First-principles data

| Compound | Space group | Case | Theory | Remark | Result |
|---|---|---|---|---|---|
| CF2/IrO2(110), clean surface | - | not dissociated, surface concentration 0.83E14 cm-2 | r2SCAN+rVV10 | the thin slab distorts; at best metastable, as a reacted form is lower in r2SCAN+rVV10 | substrate deformation energy E_def,sub 0.98 eV; molecular deformation energy on adsorption 0.11 eV; adsorbate-surface interaction energy E_int at the adsorbed geometry -4.86 eV; nonlocal correlation contribution to the adsorption energy (dispersion) -0.26 eV; change in zero-point energy upon adsorption 0.12 eV; highest harmonic vibrational frequency of the adsorbate 1113 cm-1 |
| Ga diffusion along the coincidence interface of Rh(111) with O-terminated α-quartz SiO2(0001) | - | matched at 13:4 surface cells, rotated by 13.9°, SiO2 strained by -1.5% and -1.5% | PBEsol | the same calculation in r2SCAN missed its lab check; an idealized interface | E(substitutional Ga) − E(most stable Ga state there) 0.15 eV; energy of the Ga–vacancy complex on Rh sites above the most stable Ga configuration there 0.00 eV; E(Ga interstitial or interstitialcy) − E(most stable Ga state there) 0.40 eV |
| rutile GeO2 | P42/mnm | N on O's site next to N on O's site, in its lowest form at each charge | DD-r2SCAN | its two charges lie on unlike sites or axes; not checked against measurements | trap level E_t − E_v (0/-1) 2.95 eV; dε(0/-1)/dP, referenced to the VBM 4 meV/GPa; pressure dependence of the (0/-1) level depth below E_C, d(E_C − E_T)/dP 48 meV/GPa |
| gaseous NFCl | - | name: chlorofluoronitrogen | binary-encounter-Bethe (BEB) theory on G0W0 levels//ωB97X-D3(BJ) | not checked against measurements | total electron-impact ionization cross section Q_ion(12 eV) 0.0289 Å²; total electron-impact ionization cross section Q_ion(15 eV) 0.397 Å²; total electron-impact ionization cross section Q_ion(20 eV) 1.44 Å²; total electron-impact ionization cross section Q_ion(30 eV) 3.29 Å²; total electron-impact ionization cross section Q_ion(50 eV) 5.15 Å²; total electron-impact ionization cross section Q_ion(70 eV) 5.77 Å² |